DFT results

- (101)-oriented alpha-cristobalite SiO2 with 4.9 Q3 Si-OH surface sites per nm², band of the antisymmetric Ru-C stretch of C bonded to O and Ru (one mode per cell) at the reacting site after the step O-Ru(C5H5)(CO)2* + H2O → O-Ru(OH)(CO)2* + CpH (earlier: RuCpEt(CO)2 binds at O-H and loses Et as C2H6), 1.6 nm² cell: rev-vdW-DF2 (remark: the product may have lower forms) avg. bond length (stretching bonds) 1.832 angstrom